the (100) SrSnP surface (P4/nmm) (4.3 Å thin film) was studied in PBEsol, where its surface formation energy equals 0.73 J/m².
Within PBE, the (010) BaPd2SbBi surface (Pmm2) (7.3 Å thin film) is found to have a surface formation energy of 0.62 J/m².
Within PBEsol, the (100) surface of Ga2AlAs2Sb (I-4m2) (4.2 Å film) (remark: doubtful: it includes the strain energy of another functional's geometry) is found to have a surface formation energy of 0.55 J/m².
The (100) surface of PdPb2Sn2 (P2/c) (12.0 Å film) was studied in PBE, where its surface formation energy equals 0.26 J/m².